Within r2SCAN, Ca2Rh2InSn3 (Cm) is found to have a states at Fermi level with spin-orbit coupling of 0.39 per eV per atom.
RuPtAl2 (No. 123) was studied in r2SCAN, where its permittivity at 633 nm (ε1) equals 4.7 and its permittivity at 633 nm (ε2) equals 19.